Calculated properties

[r²SCAN] BrSZr (No. 216): volume = 26 Å³/atom
[an independent-particle absorption spectrum (r2SCAN, shifted to G0W0's gap)] Ta2O3Br3 (Pmmm), gap: G0W0, wavelength: 589, thickness: 500: computed height of the onset of absorption above the band gap = 0.12 eV, refractive index at 589 nm = 2.04, birefringence at 589 nm = 0.236
[r2SCAN+D4] GaSeSi (No. 166), temperature: 300: lattice thermal conductivity along c at 300 K by the Boltzmann equation in r2SCAN = 2.19 W/(m K)
[r²SCAN] GdIr3O6 (No. 12): energy of formation = -1.4 eV/atom
[r²SCAN] (221)-oriented BIr3Th surface (No. 221) (remark: perhaps lowered by a distortion): surface energy = 1.8 J/m2
[r2SCAN+U] O4TiW (No. 65): computed band gap = 0.7 eV
[r²SCAN] BeCdSi2P4 (I-4): computed band gap = 1.6 eV
[r2SCAN+rVV10] (10-2)-oriented F6PbSi surface (No. 13): ionization energy = 9.3 eV
[r²SCAN] (011)-oriented Al2Cu2LaO10Sr3 surface (No. 4): surface energy = 1.2 J/m2
[r2SCAN+rVV10] Mo3N6Sc2Zn (No. 156) (remark: the magnetic order is undecided): net moment = 0.0 μB/atom
[r²SCAN] B4MoRu (No. 187): computed band gap = 0.0 eV
[r2SCAN+U] Ag3Cr7O12 (No. 193): bulk modulus = 164 GPa
[r2SCAN+U] MoNiO4 (No. 63): shear modulus = 46 GPa, Young's modulus = 114 GPa
[vdW-DF-cx] BiBr2Re4S8 (No. 2): energy of formation = -0.6 eV/atom
[HSE06 with spin-orbit coupling where it matters] chalcopyrite-type GeP2Zn: mean electron mass = 0.38 m_e
[r2SCAN, harmonic] CaCuO3 (Pnma): lowest optical phonon at Γ (negative if imaginary) by r2SCAN = 123 cm⁻¹, highest phonon at Γ without the LO shift by r2SCAN = 586 cm⁻¹, lowest phonon among the waves that double the cell (negative if imaginary) by r2SCAN = 67 cm⁻¹, most imaginary phonon (negative, or 0 if there is none) by r2SCAN = 0 cm⁻¹, top of the phonon spectrum by r2SCAN = 586 cm⁻¹, mean phonon frequency by r2SCAN = 304 cm⁻¹